Simulation summary

We ran GGA-PBEsol on randomly distributed substitutional Nb on Rh sites in Rh (Fm-3m) (5.8 per 100 lattice sites) and found that its root-mean-square displacement of atoms from their ideal lattice positions is 0.03 Å and its largest principal strain against the perfect crystal at equal volume, in any cell, uncertain by up to 2 points is 0.1 %. We ran scalar-relativistic Hartree-Fock on an isolated pair of neutral La and Pb atoms (lowest electronic state found, relative to the separate atoms) (remark: not checked against measurements; lacks spin-orbit coupling, which matters here) and found that its pair potential V(r) at r = 2 Å is 10.05 eV, its pair potential V(r) at r = 2.2 Å is 4.610 eV, its pair potential V(r) at r = 2.4 Å is 1.934 eV and its pair potential V(r) at r = 2.6 Å is 0.223 eV. We ran optB88-vdW//rev-vdW-DF2 on the reaction Si3H8* + F* → SiH3SiH2SiH2* + HF* on Ru/Si-terminated CsCl-type RuSi(110) precovered with 12.3 F per nm² (0.97 nm² cell) (remark: the same calculation in rev-vdW-DF2 missed its lab check on clean surfaces' barriers; the layer has a lower arrangement that the search missed; the barrier may be too high, as the path starts above the reactants' lowest state; the surface itself rearranges; the layer rearranges into a lower form than its reference; may include a further rebuilding of the surface; the clean surface was searched harder than the layer) and found that its ΔE<sub>TS</sub> relative to the clean surface (gas-phase reference for both) is 3.72 eV. We ran r2SCAN on HSE06 geometries on S on Si's site next to Sn on Si's site in diamond cubic Si (Fd-3m) (charge +1, spin 1/2, about C3v symmetry, nucleus: Si with 4 Si at 2.36 Å, 5.85 Å from the atom with the most spin, mean of 3 alike) (remark: probably depends on the cell's size; the isotropic part lacks core polarization) and found that its isotropic HFCC of ²⁹Si is -13.5 MHz and its ²⁹Si anisotropic hyperfine parameter b (with A∥ = a + 2b) is -0.37 MHz. We ran GGA-PBEsol on a substitutional Re atom (Re<sub>Co</sub>) in fcc Co (remark: the same calculation in RPBE missed its lab check) and found that its relaxation volume ΔV<sub>rel</sub> is 1.9 Å^3, its slope of the defect formation energy versus biaxial strain in the (111) plane (tensile positive) is -41 meV/% and its strain derivative of the defect formation energy under uniaxial tension along [100] is -7 meV/%. When a surface Al atom (bonded to 9 Al, and to O of the adsorbate; 0.1 Å above the adsorbate-free surface's top heavy atom) beside reacted RuO4 (split into O3Ru (on Al) and O (on Al)) on clean Al(111) (coverage 0.91 per nm²) is calculated with r2SCAN on r2SCAN+rVV10 geometries (remark: other products may be lower), the Al Bader charge (ground state) is 0.68 e and the QTAIM charge of Al in the presence of the core hole, including the hole's charge is -0.47 e. We ran PBEsol on HSE06 geometries on the Al-Mn pair (Al<sub>Ga</sub>–Mn<sub>Ga</sub>) in wurtzite GaN (P6<sub>3</sub>mc) (charge +1, spin 3/2, about C1 symmetry, nucleus: Ga with 4 N at 1.93 to 2.00 Å, 3.19 Å from the atom with the most spin) (remark: the isotropic part lacks core polarization) and found that its A<sub>iso</sub>(⁶⁹Ga) is 27.2 MHz and its axial hyperfine coupling constant b of ⁶⁹Ga (with A∥ = a + 2b) is 2.04 MHz. When an Au-for-Al substitution (Au<sub>Al</sub>) in alpha-Al<sub>2</sub>O<sub>3</sub> (R-3c) (charge +1, spin 1/2, about C1 symmetry, nucleus: O with 3 Al at 1.84 to 2.00 Å and 1 Au at 2.16 Å, 2.16 Å from the atom with the most spin) is calculated with HSE, the principal component of A(¹⁷O) with the smallest absolute value is -35.1 MHz, the ¹⁷O HFC principal value A<sub>ii</sub> (second largest in magnitude) is -35.3 MHz, the ¹⁷O principal hyperfine coupling constant (largest in magnitude) is -155 MHz and the core-polarization contribution to the ¹⁷O isotropic hyperfine coupling constant is 33.3 MHz. When the W monovacancy on the mixed Si–W termination of C11b WSi<sub>2</sub>(103) (ideal cut) is calculated with r²SCAN (remark: not checked against measurements; a lower path may exist; may not be converged with the cell's size; uses lower magnetic states in which it wasn't relaxed; this ideal face wouldn't be stable in equilibrium), the Vineyard prefactor for hopping along [010] is 5.4 THz and the absolute value of the imaginary vibrational frequency at the transition state, along [010] is 2.1 THz. We ran HSE06 ΔSCF on r2SCAN+rVV10 geometries on a surface Zn atom (bonded to 4 O; 1.3 Å below the adsorbate-free surface's top heavy atom; one of 4 alike) beside reacted GaEt3 (split into C4H10Ga (on O) and C2H5 (on Zn)) on hydroxylated wurtzite ZnO(0001) (5.6 bridging OH/nm²) (coverage 0.92 per nm²) (remark: its lab check passed, but had no case like this; the slab has an unscreened polarization field; the slab's own field lowers the top's lines by roughly 0.2 eV against the substrate's; other products may be lower) and found that its Zn 2p3/2 chemical shift referenced to the substrate's own Zn 2p3/2 line is 0.48 eV. When a Cl atom (in Cl3Zr; bonded to Zr) of reacted ZrCl4 (split into Cl3Zr (on In and O) and Cl (on In)) on uncovered (111) face of In<sub>2</sub>O<sub>3</sub> in its bixbyite form (coverage 0.56 per nm²) is calculated with r2SCAN+rVV10 (remark: other products may be lower), the r(Cl-Zr) is 2.34 Å and the height above the topmost non-hydrogen atom of the adsorbate-free surface is 2.8 Å. We ran HSE06 on r2SCAN geometries on an O atom (bonded to 4 In; 2.86 Å from the defect) at interstitial H (charge +1; as a hydroxyl; nearest metals In at 2.3 Å, In at 2.6 Å, In at 2.7 Å, In at 2.9 Å and In at 3.3 Å) in a-InGaZnO (In:Ga:Zn = 3:1:1) (remark: such values missed their lab check; a learned potential made the glass; includes a lasting rearrangement of the glass; the sign means little, as η is near 1) and found that its ¹⁷O quadrupolar coupling constant C_Q is 2.26 MHz.